First-principles data

Compound, Space group, Theory, Remark, Energy of mixing from Mg3Y2Mn and Zn3Y2Mn in the P4/mmm structure [meV/atom]
Mg3Mn2Y4Zn3, I4/mmm, LDA, doubtful: it includes the strain energy of another functional's geometry, 30.44